Calculated properties

Rb2KMoO3F3 (space group R3, no. 146) by HSE06 => calculated bandgap 5.52 eV
CsZnNbTe4 (space group I-4, no. 82) by r2SCAN => calculated bandgap 1.33 eV
NaScO2 (space group Cmme, no. 67) by HSE06 => calculated bandgap 5.48 eV
Cs2NiAs2 (space group Cmcm, no. 63) by HSE06 => calculated bandgap 1.59 eV
Sr2Pd2H (space group P4/mmm, no. 123) by PBEsol => calculated bandgap 0.00 eV
Ra2SrF6 (space group Immm, no. 71) by HSE06 => calculated bandgap 7.97 eV
CsBi5Te8 (space group C2/m, no. 12) by HSE06 => calculated bandgap 1.19 eV
NaLi2VO4 (space group I-42m, no. 121) by HSE06 => calculated bandgap 5.42 eV